Calculated properties

An O atom (bonded to 3 Ga; 2.88 Å from the defect) at interstitial H (charge -1; as H on metal; nearest metals Ga at 1.7 Å, In at 1.8 Å, Ga at 2.3 Å, In at 2.8 Å and Ga at 3.6 Å) in amorphous indium-gallium oxide (1:5 In:Ga) was studied in HSE06 on r2SCAN geometries (remark: such values missed their lab check; a learned potential made the glass; usually not the lowest form at this charge), where its quadrupole coupling C_Q of ¹⁷O equals 3.31 MHz. Within HSE06 hybrid DFT, Rh replacing Ti (Rh$_{Ti}$) in antiferrodistortive SrTiO$_{3}$ (total magnetic moment 3 μB for q = +2 and 2 μB for q = +1) (remark: depends on the cell's size; may include a distortion of the host itself) is found to have a mass-weighted displacement ΔQ between the charge states (+2/+1) of 1.77 amu^½ Å and a largest displacement of an atom between the charge states (+2/+1) of 0.09 Å. bond scission in adsorbed Ti(CH$_{3}$)Cl$_{2}$ yielding Ti(CH$_{3}$)Cl* + Cl* on the Si/Ti-terminated (131) plane of the C54 polymorph of TiSi$_{2}$ (Miller indices for a < b < c) was studied in optB88-vdW//rev-vdW-DF2 (remark: this method puts whole depositions too far uphill), where its reaction energy (each species adsorbed separately) equals -0.13 eV. The reaction Sb(CH3)3(g) → Sb(CH3)2* + CH3* (dissociative adsorption) at the two atoms of one dimer (bare As and bare As) on clean InAs(001) with the β2(2×4) reconstruction (for a top dimer in a 2.96 nm² periodic cell) was studied in HSE06-D3(BJ)//r2SCAN+rVV10 (remark: r2SCAN+rVV10 missed its lab check on barriers; a higher saddle may lie on the way; the saddle covers only part of the step), where its transition-state energy (relative to the separated reactants) equals 1.42 eV. The reaction N2H4 → NH2* + NH2* (dissociative adsorption) on adsorbate-free Ni(111) (slab model with a 0.83 nm² lateral cell) was studied in r2SCAN+rVV10, where its zero-point correction to the activation barrier (from the adsorbed state) equals -0.14 eV, its zero-point correction to the transition-state energy (relative to the separated reactants) equals -0.07 eV, its zero-point correction to the adsorption energy before reaction equals 0.07 eV and its zero-point correction to the reaction energy (from the separated reactants to the product) equals -0.05 eV. An interstitial Ru atom (Ru$_{i}$) in InAl$_{3}$P$_{4}$ [#215] (chemically ordered alloy) was studied in DD-RSH-CAM (remark: a lower state may be missing; less sure for a partly filled d or f shell; a charge may not be stable; this method missed its lab check), where its transition level above valence band (0/-2) equals 2.40 eV and its transition level below conduction band (0/-2) equals 0.15 eV. Within HISS + one-dimensional multiphonon theory with HSE06 coupling, the Ga–vacancy complex (Ga$_{Al}$–V$_{N}$) in wurtzite AlN (total magnetic moment 1 μB for q = +2 and 0 μB for q = +1) (remark: other routes probably dominate; such values missed their lab check badly, and real capture can be far faster) is found to have a direct multiphonon capture cross-section at 300 K (hole capture at charge +1) of 3.2e-20 cm². Within r2SCAN meta-GGA, the Sc–Cu complex (Sc$_{Hf}$–Cu$_{i}$) in monoclinic HfO$_{2}$ (charge state 0) is found to have a Bader charge of O (one atom 3.2 Å from the defect's centre) of -1.36 e, a Bader charge of Hf (mean over 2 atoms 3.4 Å from the defect's centre) of 2.64 e, a Bader charge of O (one atom 3.6 Å from the defect's centre) of -1.37 e, a Bader charge of Hf (one atom 3.7 Å from the defect's centre) of 2.61 e, a Bader charge of Hf (one atom 3.9 Å from the defect's centre) of 2.66 e and a Bader charge of O (one atom 5.4 Å from the defect's centre) of -1.35 e. Within RPBE, substitutional W at the Ni site of the Σ5 (210)[001] symmetric tilt grain boundary in CsCl-type NiAl (solute concentration at the boundary of 1 atom/0.73 nm²) (remark: not checked against measurements) is found to have a Rice-Wang change in the work of separation per solute atom (negative if embrittling) (solute at its most stable site on either fracture surface) of -0.10 eV. Ni replacing Zr (Ni$_{Zr}$) in monoclinic ZrO$_{2}$ [#14] (μ$_{tot}$(q = +2) = 2 μB, μ$_{tot}$(q = +1) = 1 μB, q = +1 in a metastable atomic configuration) was studied in HISS (remark: the same atoms are lower as another defect; the host also self-traps holes; such values missed their lab check), where its vertical photoionization energy (hole release from charge +2) equals 2.27 eV. Within PBEsol at r2SCAN's lattice, the P–O complex (P$_{Si}$–O$_{i}$) in beta-Si$_{3}$N$_{4}$ [#176] (Cs geometry, charge q = 0) is found to have a bond length O-P (at the defect) of 1.500 Å. Within HSE06 hybrid DFT, Co replacing La (Co$_{La}$) in A-type La$_{2}$O$_{3}$ (remark: this method missed its lab check on levels) is found to have an emission width at 300 K (electron capture at charge 0) of 0.74 eV. Within r2SCAN+rVV10, a shorted capacitor of polar (Pca21) HfO2 (001) between Mo(110) electrodes (8 cation planes thick, bcc Mo strained to fit the film, abrupt single-domain model, polarization counted from cubic fluorite, polarized from bottom to top, with one O moved from the film's outermost layer into the electrode at the top interface, one per 79 Å², neutral cell) (remark: this method missed its lab check) is found to have an energy to move that O into the electrode of 2.66 eV. the gas-phase dissociative electron attachment e⁻ + Ru(NH2)(hfac)(CO)2 → Ru(hfac)(CO)2 + NH2⁻ (hfac: hexafluoroacetylacetonato) was studied in ωB97M-V//ωB97X-D3(BJ) (remark: not checked against measurements), where its thermochemical threshold energy at 0 K equals 1.45 eV. Within a mean-field microkinetic model on rev-vdW-DF2 (worse than guessing on published processes), the Rh(acac)(CO)$_{2}$/HCOOH thermal ALD process for Rh on Rh(100) (doses: 10 Pa for 2 s then 100 Pa for 10 s, with 5 s purges, acac: acetylacetonate) (remark: this model missed its lab check; the model has no sink for the precursor's carbon, so any that stays limits growth; saturation is unsure, as dense layers rebuild the surface; the precursor may go on decomposing, so the real window may end far lower; the film may be impure) is found to have a lowest temperature of the ALD window (scanned from 50 to 400 °C) of 400 °C. Within HSE06 at r2SCAN's lattice, the Mn–S complex (Mn$_{Ga}$–S$_{N}$) in wurtzite GaN (charge +1, Cs symmetry, local vibrational mode: the 2nd highest of 3, in a phonon gap) (remark: its lab check passed, but had no case like this) is found to have a harmonic wavenumber of 397 cm-1. Si-N bond scission by aqueous HF in Si(OH)$_{3}$-NH$_{2}$ (a model cluster for Si3N4) (microsolvated by 2 extra waters, 1 mol/L etchant, associative route) was studied in DLPNO-CCSD(T)/CBS//B3LYP-D4 plus ωB97M-V/SMD solvation (remark: this method missed its lab check), where its Gibbs energy of the reactant complex relative to the separated reactants (25 °C) equals 9.4 kJ/mol, its Gibbs energy of the first transition state relative to the separated reactants (Si-F forms, 25 °C) equals 26.9 kJ/mol, its Gibbs energy of the intermediate relative to the separated reactants (adduct, 25 °C) equals -47.8 kJ/mol, its Gibbs energy of the second transition state relative to the separated reactants (Si-N breaks, 25 °C) equals -26.0 kJ/mol and its Gibbs energy of the product complex relative to the separated reactants (25 °C) equals -49.8 kJ/mol. Within HSE06 hybrid DFT, the Al–O complex (Al$_{Si}$–O$_{i}$) in 4H-SiC (lowest formation energy configuration for each q) (remark: not checked against measurements) is found to have a relaxation volume (charge +1, Fermi level at the valence band top) of 12.6 Å³, a relaxation volume (charge +1, Fermi level at the conduction band bottom) of 12.9 Å³, a slope of the formation energy with tensile biaxial strain in the (001) plane (charge +1, Fermi level at the valence band top) of -319 meV/%, a slope of the formation energy with tensile strain under uniaxial stress along [100] (charge +1, Fermi level at the valence band top, minimum over orientations) of -144 meV/% and a slope of the formation energy with tensile strain under uniaxial stress along [100] (charge +1, Fermi level at the valence band top, maximum over orientations) of -91 meV/%. Within r2SCAN meta-GGA, a Zn atom (bonded to 2 O; to 3 O without the defect; 1.44 Å from the defect) at an O vacancy (charge 0; the missing O was bonded to 4 Zn; nearest metals Zn at 1.4 Å, Zn at 1.4 Å, Zn at 1.7 Å, Zn at 3.1 Å and Zn at 3.4 Å) in amorphous gallium-zinc oxide (1:2 Ga:Zn) (remark: not checked against measurements; a learned potential made the glass; with the core hole its sign may differ) is found to have an initial-state Zn 1s binding-energy shift (relative to its element's mean in the defect-free film) of 0.83 eV and an initial-state Zn 1s binding-energy shift (relative to the same atom without the defect) of -0.09 eV. Within r2SCAN+rVV10 on r2SCAN geometries, an extra Rh atom in organosilicate glass (SiCOH) with CH2 as a quarter of its bridges (mean over cells' lowest sites) (remark: not checked against measurements; the glass is a bond-switching model) is found to have a transition level above valence band (+1/0) of 2.01 eV and a transition level above valence band (0/-1) of 3.37 eV. Within r2SCAN with a full core hole, an O atom (of a hydroxyl; neighbours In at 2.12 Å (which has 5 O), In at 2.25 Å (6 O), In at 2.44 Å (6 O); H at 1.042 Å; 1.04 Å from the defect) at interstitial H (charge +1; as a hydroxyl; nearest metals In at 2.6 Å, In at 2.6 Å, In at 2.7 Å, In at 2.7 Å and In at 2.8 Å) in amorphous phase of In-Ga-Zn-O with 5:1:3 cation stoichiometry (remark: such values missed their lab check; a learned potential made the glass) is found to have a shift of the onset of the O K-edge absorption (relative to the same atom without the defect) of 1.39 eV and a shift of the centroid of the O K-edge absorption (relative to the same atom without the defect) of 1.38 eV. Within r2SCAN meta-GGA, a Ga atom (with a share of the trapped electrons; neighbours O at 1.86, 1.94, 1.97 and 2.02 Å; nearest metal Ga at 2.60 Å; 1.61 Å from the defect) at an O vacancy (charge 0; the missing O was bonded to 3 Ga; nearest metals Ga at 1.4 Å, Ga at 1.6 Å, Ga at 2.0 Å, Ga at 2.8 Å and Zn at 3.1 Å) in amorphous gallium-zinc oxide (5:1 Ga:Zn) (remark: not checked against measurements; a learned potential made the glass; with the core hole its sign may differ) is found to have an initial-state Ga 1s binding-energy shift (relative to its element's mean in the defect-free film) of -0.14 eV and an initial-state Ga 1s binding-energy shift (relative to the same atom without the defect) of 0.43 eV. Within rev-vdW-DF2//r2SCAN+rVV10, the etch step H(g) → H (on the site's neighbour Si), with the surface's Ge-Si parted (the first reaction of H• near the Si-Si back bond of (*GeF)(*Si)2SiF) on Si0.5Ge0.5(100)-(2×1), with one F on each dimer atom (near the site: one Si that starts bonded to Si at 2.35, Ge at 2.40, Ge at 2.40 and Ge at 2.40 Å, 1.22 nm² cell) (remark: not checked against measurements; one random arrangement of the alloy) is found to have a reaction energy (from the separated reactants to the product) of -1.40 eV. Within HSE06 on r2SCAN geometries, a Ga atom (neighbours O at 1.86, 1.89, 1.93 and 2.17 Å; H at 1.65 Å; nearest metal Ga at 3.16 Å; 1.65 Å from the defect) at an O vacancy holding one H (charge 0; as H on metal; the missing O was bonded to 2 In and 2 Ga; nearest metals Ga at 2.0 Å, Ga at 2.0 Å, In at 2.5 Å, In at 2.5 Å and In at 3.5 Å) in amorphous phase of In-Ga-Zn-O with 2:3:1 cation stoichiometry (remark: not checked against measurements; a learned potential made the glass; this method's Ga and In couplings were 30 to 70% too small in two measured radicals; the isotropic part lacks core polarization; this form is never the stable one in HSE06) is found to have an isotropic ⁶⁹Ga hyperfine coupling of 291 MHz, a principal ⁶⁹Ga hyperfine value (smallest in size) of 277 MHz, a principal ⁶⁹Ga hyperfine value (middle in size) of 278 MHz and a principal ⁶⁹Ga hyperfine value (largest in size) of 318 MHz. Within r2SCAN meta-GGA, an O atom (bonded to 4 In; 3.35 Å from the defect) at interstitial H (charge -1; as a hydroxyl; nearest metals Zn at 2.5 Å, In at 2.6 Å, In at 2.9 Å, In at 2.9 Å and In at 3.0 Å) in amorphous indium-zinc oxide (5:1 In:Zn) (remark: such values missed their lab check; a learned potential made the glass; it may ionize in a larger cell; metals trap two of the electrons, and in HSE06 such forms are almost never as stable as charge +1) is found to have a quadrupole coupling C_Q of ¹⁷O of -1.77 MHz and a field-gradient asymmetry η of 0.80. The band of the Hf-C stretch of CH3 bonded to Hf (mixed with the Hf-O stretch of O bonded to C and Hf; one mode per cell) at the reacting site after the step O-H* + Hf(MeCp)2Me(OMe) → O-Hf(MeCp)Me(OMe)* + MeCpH on α-cristobalite SiO2(101) with 4.9 single silanols per nm² (1.6 nm² cell) was studied in DFT (PBEsol) (remark: the product may have lower forms), where its mean length of the stretching bonds equals 2.207 Å. Within LAK + Landauer transport, the (33-64) twin–matrix interface in TaN (structure type WC) (remark: the same calculation in r2SCAN missed its lab check on pure metals' clean boundaries; a lower structure may exist; sensitive to the cell, as the crystal has few channels) is found to have a specific resistance of 157 fΩ m², a mean electron reflection probability of 80.4 % and a Landauer conductance per area of 0.005123 ×10¹⁵ S/m². MgF$_{2}$ [#136] (rutile structure, uniaxial tensile stress along [110]) was studied in RPBE (remark: not checked against measurements; in r2SCAN an instability sets in before the peak), where its engineering tensile strain at the peak stress equals 13.8 %. Within r2SCAN meta-GGA, a Si dangling bond (backed by two Si and one O) with added SH near the interface of La-doped HfO2/SiO2 on Si(001) (0.4 Å into the Si from interface 4, the lower (001) face of Si against SiO2) (remark: one site in one model; the site was built around H, so may be tight; a lower structure may be missing; its depth differs with its charge; not checked against measurements) is found to have a passivation reaction energy (negative if exothermic) exchanging atoms with orthorhombic S8 and H2 molecules (Fermi level at mid-gap of Si) of -2.12 eV and a passivation reaction energy (negative if exothermic) from H2S, releasing 1/2 H2 (Fermi level at mid-gap of Si) of -1.84 eV. the reaction Al(Me-amd)(C2H5)* → Al(C2H5)* + Me-amd* on Al/Cu-terminated θ-CuAl2(101) (Me-amd: N,N'-dimethylacetamidinate) was studied in harmonic transition-state theory on rev-vdW-DF2 (remark: this method missed its lab check on barriers; DFT didn't follow the whole path), where its log10 of the forward rate constant in s⁻¹ (200 °C) equals 5.2, its log10 of the forward rate constant in s⁻¹ (300 °C) equals 6.5, its log10 of the forward rate constant in s⁻¹ (400 °C) equals 7.4 and its log10 of the backward rate constant in s⁻¹ (300 °C, per site at unit coverages) equals 9.2. Within HSE06 hybrid DFT, the C–Sn complex (C$_{O}$–Sn$_{Ga}$) in β-Ga$_{2}$O$_{3}$ [#12] (charge 0, spin 1/2, on the Ga site with 6 O at a mean 2.00 Å and the O site with 3 Ga at a mean 1.87 Å, about Cs symmetry, nucleus: Sn with 1 C at 2.01 Å and 5 O at 2.05 to 2.18 Å, part of the defect, 2.01 Å from the atom with the most spin) (remark: this charge is never the stable one) is found to have a net spin on the atom (in its Voronoi cell) of 0.008 electrons, a net s spin on the atom (in its PAW sphere) of -0.014 electrons, a net d spin on the atom (in its PAW sphere) of 0.014 electrons and a net f spin on the atom (in its PAW sphere) of 0.008 electrons. Within LDA on r2SCAN+rVV10 geometries, a polar o-phase (Pca21) Hf$_{0.5}$Zr$_{0.5}$O$_{2}$ (001) film with 6 layers of metal ions and vacuum on both sides (polar axis c, Hf and Zr in alternate planes, with 1 × (O replaced by N on the positive face and H⁺ added on the negative face) per 26 Å² cell) (remark: not checked against measurements; sensitive to the arrangement of H) is found to have a vacuum level at the polarization's positive face minus that at its negative face of 1.29 eV.